Calculated properties

| Compound | Symmetry | System | Method | Remark | Result |
|---|---|---|---|---|---|
| Ti2SnPtS8 | P2/m | - | GFN1-xTB (tight binding) | doubtful: it relaxed to a cell whose proportions differ from the given one's by over 8% | volume 17 Å³ per atom |
| Cs₂BaSn₂Te₄ | C2/m | - | DFT (r2SCAN) | - | volume 43 Å³ per atom |
| OsGaO₄ | P2₁/c | +0.5% biaxial strain parallel to (100) | DFT (r2SCAN) | - | lattice constant a 5.447 Å; lattice constant b 4.535 Å; lattice constant c 5.504 Å; density 8.529 g/cm³; mean distance to the nearest neighbour 1.941 Å; shortest distance from Os to its first shell of neighbours 1.925 Å |
| Ag6Si2O7 | P2/c | -1.5% uniaxial strain along [010] | r2SCAN0 | - | calculated band gap 2.4 eV |